Computed values

Formula  Symmetry  System  Theory  Remark  Result  experiment
Sb3In2  P-3m1  -  DFT-LDA  -  density of states within about 0.2 eV of the Fermi level 0.486 states/eV per atom  -
Ga2PSb  P4/mmm, #123  in the In2PSb lattice  DFT (PBE)  -  density of states within about 0.2 eV of the Fermi level 0.729 states/eV per atom  -
Pt3W  I4/mmm, #139  (001) biaxial strain, ε = -0.75%  DFT (r2SCAN)  -  density of states within about 0.2 eV of the Fermi level 0.615 states/eV per atom; mean Fermi velocity 4.819 10⁵ m/s; energy relative to the unstrained cell 1.868 meV/atom; mean in-plane stress, positive in tension -2.863 GPa  -
Ti3Ta2Pt4Cu  P4mm  -  RPBE  -  density of states within about 0.2 eV of the Fermi level 0.949 states/eV per atom  -
Al4NiCo3  R3, #146  -  DFT (PBEsol)  -  density of states within about 0.2 eV of the Fermi level 0.757 states/eV per atom  -
AuLi2Ge  F-43m, #216  +1.6% uniaxial deformation along [001], cell otherwise fixed  DFT (PBEsol)  -  density of states within about 0.2 eV of the Fermi level 0.260 states/eV per atom; mean Fermi velocity 9.614 10⁵ m/s; energy relative to the unstrained cell 0.773 meV/atom; uniaxial stress, positive in tension 1.357 GPa  -
InAg2Lu  Fm-3m, #225  -  revTPSS  -  density of states within about 0.2 eV of the Fermi level 0.326 states/eV per atom; mean Fermi velocity 7.718 10⁵ m/s  -
LiZn  R-3m  -  DFT (PBE)  -  density of states within about 0.2 eV of the Fermi level 0.331 states/eV per atom  -
TlZr2C MAX phase  -  (11-20) in-plane biaxial strain of +3%, no out-of-plane cell relaxation  DFT (PBEsol)  -  density of states within about 0.2 eV of the Fermi level 0.294 states/eV per atom; mean in-plane stress, positive in tension 8.016 GPa  -
CoMoSi2  P4/mmm, #123  -  DFT (PBE)  -  density of states within about 0.2 eV of the Fermi level 0.751 states/eV per atom; mean Fermi velocity 3.469 10⁵ m/s  -
Zn2PtPd  P4/mmm, #123  -  DFT (r2SCAN)  -  density of states within about 0.2 eV of the Fermi level 0.301 states/eV per atom; mean Fermi velocity 8.223 10⁵ m/s  -
SnHfSe4  -  nanosheet, in the HfSnS4 lattice  DFT (PBEsol)  -  density of states within about 0.2 eV of the Fermi level 0.202 states/eV per atom  -
MnP-type PtGe  Pnma, #62  -  DFT (PBEsol)  -  density of states within about 0.2 eV of the Fermi level 0.249 states/eV per atom  -
Mo2W3Ta  Amm2, #38  -  AM05  -  density of states within about 0.2 eV of the Fermi level 0.434 states/eV per atom  -
AsGa2AlN4  P-42m, #111  -  DFT-LDA  -  density of states within about 0.2 eV of the Fermi level 0.156 states/eV per atom  -
beta-AuTi3  -  (001) biaxial strain, ε = +1.6%  DFT (r2SCAN)  -  density of states within about 0.2 eV of the Fermi level 0.938 states/eV per atom; energy relative to the unstrained cell 6.452 meV/atom; mean in-plane stress, positive in tension 4.346 GPa  -
TiNbSr2O6  I4/m, #87  -  DFT (r2SCAN)  -  density of states within about 0.2 eV of the Fermi level 0.223 states/eV per atom  -
Al3CoTaTi  Amm2, #38  -  WC  -  density of states within about 0.2 eV of the Fermi level 0.449 states/eV per atom  -
Pd3Ti3GeSi2  P-62m, #189  (0001) biaxial strain, ε = -2.4%  DFT (r2SCAN)  -  density of states within about 0.2 eV of the Fermi level 0.514 states/eV per atom; energy relative to the unstrained cell 15.34 meV/atom; mean in-plane stress, positive in tension -6.918 GPa  -
IrCoNi2Si4  Pm  +2.4% biaxial strain in the (001) plane, other dimensions held  DFT (PBE)  -  density of states within about 0.2 eV of the Fermi level 0.366 states/eV per atom  -
WTaSe4  -  nanosheet, in the TaWS4 lattice  RPBE  -  density of states within about 0.2 eV of the Fermi level 0.642 states/eV per atom  -
TiSi2NbC4  P3m1, #156  (0001) biaxial strain, ε = -0.8%  RPBE  -  density of states within about 0.2 eV of the Fermi level 0.320 states/eV per atom  -
TiVMn  Imma  -  DFT (PBE)  -  density of states within about 0.2 eV of the Fermi level 0.613 states/eV per atom  -
tetragonal perovskite RuSrO3  I4/mcm, #140  -  AM05  -  density of states within about 0.2 eV of the Fermi level 0.675 states/eV per atom; spin polarisation near the Fermi level -13.84 %; largest spin moment on one atom 0.866 μB  RuSrO3 (perovskite, Pnma): ordered moment = 1.4 μB (for Ru, neutron diffraction)
Mn2CaSb2  P-3m1, #164  -  DFT (PBE)  doubtful  density of states within about 0.2 eV of the Fermi level 0.276 states/eV per atom  -
CoPtB2  P21/m, #11  -  DFT (PBEsol)  -  density of states within about 0.2 eV of the Fermi level 0.510 states/eV per atom  -
Ti4HfC2N3  R3m, #160  (0001) biaxial strain, ε = -1%  vdW-DF2  -  density of states within about 0.2 eV of the Fermi level 0.298 states/eV per atom  -
3R-CaSi2  R-3m, #166  (0001) in-plane biaxial strain of +2.4%, no out-of-plane cell relaxation  DFT (PBEsol)  -  density of states within about 0.2 eV of the Fermi level 0.254 states/eV per atom; mean Fermi velocity 4.182 10⁵ m/s; energy relative to the unstrained cell 12.96 meV/atom; mean in-plane stress, positive in tension 3.757 GPa  -
Fe2Si  P63/mmc, #194  -  DFT (PBE)  -  density of states within about 0.2 eV of the Fermi level 0.857 states/eV per atom; spin polarisation near the Fermi level -41.33 %; largest spin moment on one atom 2.258 μB  -
SnCdSTe  R3m, #160  -  DFT-LDA  -  density of states within about 0.2 eV of the Fermi level 0.156 states/eV per atom; mean Fermi velocity 4.763 10⁵ m/s  -
Ru3Pt  P-6m2  -1.5% biaxial strain in the (0001) plane  DFT (PBEsol)  -  density of states within about 0.2 eV of the Fermi level 1.027 states/eV per atom; energy relative to the unstrained cell 12.90 meV/atom; mean in-plane stress, positive in tension -10.22 GPa  -
gamma-CuTi  -  -  DFT (r2SCAN)  -  density of states within about 0.2 eV of the Fermi level 0.570 states/eV per atom; mean Fermi velocity 3.831 10⁵ m/s  -